CaMgIn4S8 (R3m, no. 160)
functional: DFT-r2SCAN
highest polar longitudinal frequency: 378 cm-1

Ta2Te (P4/nmm)
functional: DFT-r2SCAN
superconducting temperature at other mu star (0.10): 13 K
superconducting temperature at other mu star (0.16): 9.8 K